Computed values

* PdCu4Ga [P-3m1]: DFT (r2SCAN) ΔE_f -0.14 eV atom⁻¹
* Cd4Pd13La6 [Im-3m, cubic]: DFT (r2SCAN) real part ε_1 of the complex permittivity for 633 nm light 1.1, Im(ε) at 633 nm 17
* NpBr4F [I4/m]: r2SCAN+rVV10 hole effective mass m_h* in the (001) plane 3.7 m_0, m_h* along c 2.7 m_0
* RbTlGeO3 [P-1]: DFT (r2SCAN) energy offset between the first and second valence bands 0.26 eV
* LuCs3As2S8 [P-1, triclinic]: r2SCAN+rVV10 barycentre of the filled part of the As 4s band referenced to the valence band edge E_v -12.79 eV, number of electrons in occupied 4p states per As atom 2.7, number of electrons in occupied 3p states per S atom 4.7, barycentre of the filled part of the S 3p band referenced to the valence band edge E_v -1.81 eV
* Remeika phase Sn13Co4Gd3: DFT (r2SCAN) average volume per atom 21.5 Å3/atom
* Zr2Hf2Mg [Cmcm, orthorhombic]: DFT (r2SCAN) μ_Zr 0.18 μB
* OsTe2Cl12 [P-1]: r2SCAN+rVV10 average volume of osmium atoms by Bader partitioning 13.6 Å3, average volume of tellurium atoms by Bader partitioning 19.0 Å3, average volume of chlorine atoms by Bader partitioning 29.0 Å3
* Ag4Mg4Ba5 [I4/m, tetragonal]: DFT (r2SCAN) principal component of the electric field gradient at the magnesium site 0.59 ×10²¹ V/m², quadrupole asymmetry parameter for magnesium 0.90, abs(C_Q) for Mg 2.84 MHz, position of the highest-frequency peak in the magnesium NQR spectrum 0.765 MHz, principal component of the electric field gradient at the silver site 6.13 ×10²¹ V/m², quadrupole asymmetry parameter for silver 0.30
* SnNiP [P2_1/c, monoclinic]: DFT (r2SCAN) CIELAB lightness L* 81, a* 1, yellowness (b*) 1, CIELAB chroma C* 1
* AgK2Cl4 [P4/mmm, tetragonal]: r2SCAN+rVV10 principal component of the electric field gradient at the potassium site -0.077 ×10²¹ V/m², quadrupole asymmetry parameter for potassium 0.87, abs(C_Q) for K 0.112 MHz, position of the highest-frequency peak in the potassium NQR spectrum 0.063 MHz, principal component of the electric field gradient at the silver site 6.81 ×10²¹ V/m², quadrupole asymmetry parameter for silver 0.00
* CaRhAs [I41md]: DFT (r2SCAN) NN Rh–As separation 2.37 Å, NN Ca–Rh separation 3.09 Å
* ZnAgRuLa2 [P2_1/m, monoclinic]: DFT (r2SCAN) real part ε_1 of the complex permittivity for 633 nm light -1.7, Im(ε) at 633 nm 22
* Mg2KCs2H7 [I4/mmm, tetragonal]: DFT (r2SCAN) average volume of cesium atoms by Bader partitioning 35.8 Å3, average volume of potassium atoms by Bader partitioning 19.6 Å3, average volume of magnesium atoms by Bader partitioning 6.3 Å3, average volume of hydrogen atoms by Bader partitioning 13.6 Å3
* Pd2PtAl [I4/mcm]: DFT (r2SCAN) reflectance at 450 nm 58 %, reflectance at 550 nm 63 %, reflectance at 633 nm 61 %, reflectance at 650 nm 62 %
* HoDyO2Te [P2_1/m, monoclinic]: r2SCAN shifted to the HSE06 gap (remark: 4f levels left out) energy at which direct absorption first reaches 1 per micrometre 3.42 eV, calculated absorption onset relative to the band gap 0.78 eV, energy at which direct absorption first reaches 10 per micrometre 4.03 eV, direct-transition absorption coefficient α(589 nm) 0.00 per μm, maximum theoretical PV efficiency for a 0.5-micrometer-thick absorber (direct absorption only) 1.4 %
* Sn2PuInCl8 [P-1, triclinic]: r2SCAN+U ΔE_f -1.51 eV atom⁻¹
* SrCaAu2Zn2 [P-3m1]: DFT (r2SCAN) real part ε_1 of the complex permittivity for 633 nm light -9.5, Im(ε) at 633 nm 13
* PaAlMnO5 [C2/c, monoclinic]: r2SCAN+U average volume per atom 11.2 Å3/atom
* Cu2CeSr2Se5 [C2/m, monoclinic]: DFT (r2SCAN) principal component of the electric field gradient at the strontium site 3.87 ×10²¹ V/m², quadrupole asymmetry parameter for strontium 0.26, abs(C_Q) for Sr 28.5 MHz, position of the highest-frequency peak in the strontium NQR spectrum 4.73 MHz, principal component of the electric field gradient at the copper site 1.34 ×10²¹ V/m², quadrupole asymmetry parameter for copper 0.24
* Y6BiSb2Se3 [C2/m]: r2SCAN+rVV10 imaginary dielectric function ε_2 (interband only) at 0.5 eV 21, imaginary dielectric function ε_2 (interband only) at 0.75 eV 7.2, imaginary dielectric function ε_2 (interband only) at 1 eV 3.6, imaginary dielectric function ε_2 (interband only) at 1.25 eV 4.0, imaginary dielectric function ε_2 (interband only) at 1.5 eV 4.3, imaginary dielectric function ε_2 (interband only) at 2 eV 5.8
* Al2BiBO6 [C2/c, monoclinic]: DFT (r2SCAN) energy offset between the first and second valence bands 0.20 eV
* AlCr8Nb3 [P3m1, trigonal]: DFT (r2SCAN) free-carrier plasma frequency 2.76 eV, √⟨v_F²⟩ 2.64 ×10⁵ m/s, bulk resistivity × electron mean free path 18.8 ×10⁻¹⁶ Ω m², ω_p,min 2.22 eV, largest principal value of ω_p 2.99 eV, resistivity scaling figure of merit ρλ for the best axis 17.4 ×10⁻¹⁶ Ω m²
* HfNb11 [Cmmm]: DFT (r2SCAN) average volume of hafnium atoms by Bader partitioning 16.7 Å3, average volume of niobium atoms by Bader partitioning 18.5 Å3